Calculated properties

LaBiAl₂O₆ (Imm2, orthorhombic) by r2SCAN+D3(BJ) → E_f -3.0 eV atom⁻¹